Mo2PdIr5 in Amm2 was studied in HSE, where its ΔEf equals -0.27 eV atom⁻¹.
Within MACE-MPA-0 (machine-learned potential), PtIrCu2 in Fm-3m is found to have a bulk modulus of 209 GPa.
MnP-type NiSi (+1.5% biaxial strain in the (001) plane) was studied in optB86b-vdW, where its density of electronic states g(E) within roughly 0.2 eV on either side of the Fermi level equals 0.261 states/eV per atom, its E(ε) − E(0) equals 4.492 meV per atom and its average in-plane normal stress (+ tensile, − compressive) equals 4.005 GPa.
Within r²SCAN, BaMgAu2Sn in F222 is found to have a cell length a of 6.533 Å, a cell parameter along the b axis of 6.568 Å, a lattice parameter c of 11.91 Å, a theoretical density of 8.764 g/cm3, an average nearest-neighbour interatomic distance of 2.945 Å and a mean nearest-neighbour (NN) distance of barium for a coordination number of 16 of 3.671 Å.
HfZrSnS6 in Cm was studied in HSE06+D3(BJ), where its V/N equals 21.6 A^3/atom.
Ca4TeSBr2 in P2/m was studied in LDA (VWN), where its theoretical bandgap energy equals 0.00 eV.
BaSrZnGe in Amm2 was studied in GGA-PBEsol (remark: doubtful), where its electron-phonon interaction constant lambda equals 0.576 and its average distance an electron travels between collisions at 300 K equals 2.592 nm.
Within SG4, W2VSi2Ge in Cmmm is found to have a V/N of 14.1 A^3/atom.